First-principles data

Calculations on a neutral O vacancy (next to 2 Hf) in Pb2HfTiO6 in P4mm (30-atom cell, from the pure elements) with DFT (LDA) (remark: doubtful: it includes the strain energy of another functional's geometry) yield a formation energy E_f of 5.89 eV. Calculations on V(Ir)× (site 2 of 2) in orthorhombic iridium dioxide in Cmmm (under +1% of biaxial strain in the (110) plane, 24-atom cell, O-rich) with MACE-MPA-0 (machine-learned potential) yield a formation energy E_f of -0.12 eV. Calculations on V(N)× (site 3 of 4) in monoclinic YSc2N3 in P2/m (24-atom cell, from the pure elements) with MACE-MPA-0 (machine-learned potential) yield a formation energy E_f of 3.17 eV. Calculations on C(Si)× (site 2 of 2) in trigonal WSiC2 in P3m1 (32-atom cell, from the pure elements) with DFT-PBEsol yield a formation energy E_f of 3.78 eV. With DFT (LDA), we obtain for a neutral Ga-on-Y antisite in Ga3YN4 in P-43m (32-atom cell, from the pure elements) (remark: doubtful: it includes the strain energy of another functional's geometry) a formation energy E_f of 1.29 eV. Calculations on V(Te)× (next to 2 Bi and 1 Sb) in a sheet of BiSbSeTe2 (20-atom cell, from the pure elements) with rVV10 (remark: doubtful: it includes the strain energy of another functional's geometry) yield a formation energy E_f of 1.15 eV. Calculations on Ga(Te)× (site 2 of 2) in trigonal InGa3Te2S2 in P3m1 (32-atom cell, from the pure elements) with PET-OMat-S+D3(BJ) (machine-learned potential) yield a formation energy E_f of 2.06 eV. Calculations on V(Cr)× in rhombohedral TiCrC2 in R-3m (28-atom cell, from the pure elements) with DFT-PBE (remark: doubtful: it includes the strain energy of another functional's geometry) yield a formation energy E_f of 4.45 eV. With PW91, we obtain for V(Si)× (site 2 of 2) in tetragonal HfZrSi2O8 in I-4m2 (36-atom cell, from the pure elements) (remark: doubtful: it includes the strain energy of another functional's geometry) a formation energy E_f of 14.24 eV. Calculations on Si(Zn)× in rhombohedral zinc metasilicate in R32 (40-atom cell, from the pure elements) with DFT-PBEsol yield a formation energy E_f of 1.77 eV. Calculations on O(i)× in zinc blende ZnS in F-43m (32-atom cell, S-rich) with DFT-PBEsol yield a formation energy E_f of 0.21 eV. With DFT-r2SCAN, we obtain for a neutral Sb vacancy in zinc-blende GaSb in F-43m (32-atom cell, Sb-rich) (remark: doubtful) a formation energy E_f of 3.19 eV.